1. gas-phase reaction Sr(allyl)2 → Sr(allyl) + allyl: ωB97M-V//PBE0-D3(BJ) (remark: not checked against measurements) DH_298 (bond dissociation enthalpy) 244.7 kJ mol⁻¹, Gibbs free energy of reaction at 298 K and 1 bar 194 kJ mol⁻¹, Gibbs free energy of reaction at 500 K and 1 bar 158 kJ mol⁻¹, Gibbs free energy of reaction at 700 K and 1 bar 122 kJ mol⁻¹
2. gas-phase reaction Zr(NHMe)(NMe2)3 → Zr(NMe2)3 + NHMe: ωB97M(2)//PBE0-D3(BJ) (remark: not checked against measurements) DH_298 (bond dissociation enthalpy) 388.6 kJ mol⁻¹
3. gas-phase reaction SnH3Cl → SnH3 + Cl: ωB97M-V//PBE0-D3(BJ) DH_298 (bond dissociation enthalpy) 388.5 kJ mol⁻¹, Gibbs free energy of reaction at 298 K and 1 bar 350 kJ mol⁻¹, Gibbs free energy of reaction at 500 K and 1 bar 324 kJ mol⁻¹, Gibbs free energy of reaction at 700 K and 1 bar 298 kJ mol⁻¹
4. gas-phase reaction IrCp(CO)(PH3) → IrCp(PH3) + CO: r2SCAN-D4//PBE0-D3(BJ) (remark: not checked against measurements; a species has a lower, rearranged form) DH_298 (bond dissociation enthalpy) 311.1 kJ mol⁻¹
5. gas-phase reaction Lu(NEt2)3 → Lu(NEt2)2 + NEt2: PBE0-D3(BJ) (remark: not checked against measurements) DH_298 (bond dissociation enthalpy) 338.8 kJ mol⁻¹, reaction entropy ΔS<sub>r</sub> (298 K, 1 bar) 205 J/(mol K)
6. the gas-phase reaction TiCpMe3 → TiCpMe2 + Me: ωB97M-V//PBE0-D3(BJ) DH_298 (bond dissociation enthalpy) 226.3 kJ mol⁻¹, Gibbs free energy of reaction at 298 K and 1 bar 178 kJ mol⁻¹, Gibbs free energy of reaction at 500 K and 1 bar 146 kJ mol⁻¹, Gibbs free energy of reaction at 700 K and 1 bar 116 kJ mol⁻¹
7. gas-phase reaction Si(OH)(OtBu)3 → Si(OtBu)3 + OH: ωB97M(2)//PBE0-D3(BJ) (remark: not checked against measurements) DH_298 (bond dissociation enthalpy) 577.7 kJ mol⁻¹
8. the gas-phase reaction WCl5(NMe2) → WCl5 + NMe2: CCSD(T)//PBE0-D3(BJ) (remark: not checked against measurements; spin-orbit coupling is treated only roughly) DH_298 (bond dissociation enthalpy) 220.0 kJ mol⁻¹
9. gas-phase reaction RhF → Rh + F: r2SCAN-D4//PBE0-D3(BJ) (remark: not checked against measurements; spin-orbit coupling is treated only roughly; a ground state's spin is unsure; the program warned about an electronic state) DH_298 (bond dissociation enthalpy) 431.1 kJ mol⁻¹
10. gas-phase reaction Ir(acac)(chd) → Ir(chd) + acac, acac: acetylacetonato, chd: 1,3-cyclohexadiene: CCSD(T)//PBE0-D3(BJ) (remark: not checked against measurements) DH_298 (bond dissociation enthalpy) 496.1 kJ mol⁻¹
11. the gas-phase reaction Zr(NMe2)3(OCH2CF3) → Zr(NMe2)3 + OCH2CF3: ωB97M-V//PBE0-D3(BJ) (remark: not checked against measurements) DH_298 (bond dissociation enthalpy) 503.9 kJ mol⁻¹, Gibbs free energy of reaction at 298 K and 1 bar 449 kJ mol⁻¹, Gibbs free energy of reaction at 500 K and 1 bar 408 kJ mol⁻¹, Gibbs free energy of reaction at 700 K and 1 bar 367 kJ mol⁻¹
12. gas-phase reaction Ag(MeCp) → Ag + MeCp: r2SCAN-D4//PBE0-D3(BJ) (remark: not checked against measurements) DH_298 (bond dissociation enthalpy) 136.3 kJ mol⁻¹
13. gas-phase reaction SbH2(OtBu) → SbH2 + OtBu: ωB97M-V//PBE0-D3(BJ) (remark: not checked against measurements) DH_298 (bond dissociation enthalpy) 265.0 kJ mol⁻¹, Gibbs free energy of reaction at 298 K and 1 bar 216 kJ mol⁻¹, Gibbs free energy of reaction at 500 K and 1 bar 181 kJ mol⁻¹, Gibbs free energy of reaction at 700 K and 1 bar 147 kJ mol⁻¹
14. gas-phase reaction CoCl2(PH3) → CoCl2 + PH3: CCSD(T)//PBE0-D3(BJ) DH_298 (bond dissociation enthalpy) 58.7 kJ mol⁻¹
15. gas-phase reaction TaH → Ta + H: r2SCAN-D4//PBE0-D3(BJ) (remark: not checked against measurements; spin-orbit coupling is treated only roughly; a ground state's spin is unsure) DH_298 (bond dissociation enthalpy) 248.6 kJ mol⁻¹
16. gas-phase reaction SiMe3(acac) → SiMe2(acac) + Me, acac: acetylacetonato: r2SCAN-D4//PBE0-D3(BJ) DH_298 (bond dissociation enthalpy) 152.0 kJ mol⁻¹
17. gas-phase reaction MnBr(CO)5 → MnBr(CO)4 + CO: r2SCAN-D4//PBE0-D3(BJ) (remark: this method missed its lab check) DH_298 (bond dissociation enthalpy) 132.7 kJ mol⁻¹
18. gas-phase reaction Ti(NCO)(OMe)3 → Ti(OMe)3 + NCO: ωB97M-V//PBE0-D3(BJ) (remark: not checked against measurements) DH_298 (bond dissociation enthalpy) 409.2 kJ mol⁻¹, Gibbs free energy of reaction at 298 K and 1 bar 349 kJ mol⁻¹, Gibbs free energy of reaction at 500 K and 1 bar 306 kJ mol⁻¹, Gibbs free energy of reaction at 700 K and 1 bar 264 kJ mol⁻¹
19. gas-phase reaction Sr(dmae)2 → Sr(dmae) + dmae, dmae: 2-dimethylaminoethoxo: ωB97M(2)//PBE0-D3(BJ) (remark: not checked against measurements) DH_298 (bond dissociation enthalpy) 426.6 kJ mol⁻¹
20. gas-phase reaction SrBr2 → SrBr + Br: PBE0-D3(BJ) (remark: not checked against measurements) DH_298 (bond dissociation enthalpy) 410.5 kJ mol⁻¹, reaction entropy ΔS<sub>r</sub> (298 K, 1 bar) 111 J/(mol K)
21. gas-phase reaction CFCl3 → CFCl2 + Cl: ωB97M-V//PBE0-D3(BJ) DH_298 (bond dissociation enthalpy) 317.2 kJ mol⁻¹, Gibbs free energy of reaction at 298 K and 1 bar 271 kJ mol⁻¹, Gibbs free energy of reaction at 500 K and 1 bar 240 kJ mol⁻¹, Gibbs free energy of reaction at 700 K and 1 bar 209 kJ mol⁻¹
22. gas-phase reaction Mg(tBu)Cl → MgCl + tBu: ωB97M(2)//PBE0-D3(BJ) (remark: not checked against measurements) DH_298 (bond dissociation enthalpy) 197.7 kJ mol⁻¹
23. the gas-phase reaction Si(NHEt)(NMe2)3 → Si(NMe2)3 + NHEt: r2SCAN-D4//PBE0-D3(BJ) (remark: not checked against measurements) DH_298 (bond dissociation enthalpy) 400.7 kJ mol⁻¹
24. gas-phase reaction PMe2I → PMe2 + I: r2SCAN-D4//PBE0-D3(BJ) DH_298 (bond dissociation enthalpy) 219.4 kJ mol⁻¹